First-principles data

Calculations on Rb4CeDy3S8 [R-3m] with r²SCAN+rVV10 yield a local magnetic moment on Ce excluding the Dy 4f moments of 0.99 μB.